Calculated properties

amorphous In-Ga-Zn oxide (In:Ga:Zn = 1:3:2), O atom (bonded to 2 Ga and 2 Zn; 2.69 Å from the defect) at interstitial H (charge +1; as a hydroxyl; nearest metals Zn at 2.5 Å, In at 2.5 Å, Ga at 2.5 Å, Zn at 2.6 Å and In at 2.7 Å)
functional: HSE06 on r2SCAN geometries
remark: such values missed their lab check; a learned potential made the glass
¹⁷O QCC (C_Q): -1.86 MHz

InGaZnO$_{4}$ in the amorphous state, O atom (bonded to 4 Zn; 2.86 Å from the defect) at an O vacancy holding one H (charge -1; as H on metal; the missing O was bonded to 1 In, 1 Ga and 1 Zn; nearest metals Ga at 1.4 Å, In at 1.7 Å, Zn at 2.2 Å, Zn at 3.3 Å and In at 3.5 Å)
functional: r2SCAN meta-GGA
remark: such values missed their lab check; a learned potential made the glass; metals trap two of the electrons, and in HSE06 such forms are almost never as stable as charge +1
¹⁷O QCC (C_Q): 2.40 MHz
electric field gradient asymmetry parameter: 0.35

amorphous In-Ga-Zn oxide (In:Ga:Zn = 4:2:3), O atom (bonded to 1 In, 1 Ga and 1 Zn at 1.80 to 2.12 Å), defect-free, quenched sample 6
functional: r2SCAN with semicore states
remark: such values missed their lab check; a learned potential made the glass
¹⁷O QCC (C_Q): 3.84 MHz

amorphous Ga-Zn oxide (Ga:Zn = 5:1), O atom (bonded to 3 Ga; 3.27 Å from the defect) at an O vacancy (charge 0; the missing O was bonded to 3 Ga; nearest metals Ga at 1.6 Å, Ga at 1.6 Å, Ga at 2.3 Å, Ga at 3.3 Å and Ga at 3.7 Å)
functional: r2SCAN meta-GGA
remark: such values missed their lab check; a learned potential made the glass
¹⁷O QCC (C_Q): 6.11 MHz
electric field gradient asymmetry parameter: 0.20

amorphous In-Ga-Zn oxide (In:Ga:Zn = 3:1:2), O atom (bonded to 2 In and 1 Zn; 3.09 Å from the defect) at an O vacancy holding two H (charge +2; as one H on metal and a hydroxyl; the missing O was bonded to 4 In; nearest metals In at 2.0 Å, In at 2.2 Å, In at 2.3 Å, In at 2.5 Å and Ga at 3.5 Å)
functional: HSE06 on r2SCAN geometries
remark: such values missed their lab check; a learned potential made the glass; includes a lasting rearrangement of the glass
¹⁷O QCC (C_Q): 5.54 MHz

In-Ga-Zn oxide (amorphous, 3:2:1 metal atomic ratio), O atom (bonded to 1 In and 2 Ga; to 2 Ga without the defect; 3.91 Å from the defect) at an O vacancy (charge +2; the missing O was bonded to 4 In; nearest metals In at 2.4 Å, In at 2.6 Å, In at 2.6 Å, In at 2.7 Å and Ga at 3.8 Å)
functional: r2SCAN meta-GGA
remark: such values missed their lab check; a learned potential made the glass
¹⁷O QCC (C_Q): 4.01 MHz
electric field gradient asymmetry parameter: 0.86

gallium zinc oxide (amorphous, 1 Ga per 1 Zn), O atom (bonded to 1 Ga and 3 Zn; 3.82 Å from the defect) at interstitial H (charge -1; as a hydroxyl; nearest metals Ga at 2.3 Å, Zn at 2.5 Å, Zn at 2.8 Å, Zn at 2.9 Å and Zn at 3.0 Å)
functional: HSE06 on r2SCAN geometries
remark: such values missed their lab check; a learned potential made the glass; metals trap two of the electrons, and in HSE06 such forms are almost never as stable as charge +1; includes a lasting rearrangement of the glass; the sign means little, as η is near 1
¹⁷O QCC (C_Q): -3.24 MHz

amorphous In-Ga-Zn oxide (In:Ga:Zn = 1:3:6), O atom (bonded to 1 Ga and 2 Zn at 1.80 to 1.90 Å), defect-free, quenched sample 3
functional: HSE06 on r2SCAN geometries
remark: such values missed their lab check; a learned potential made the glass
¹⁷O QCC (C_Q): 4.16 MHz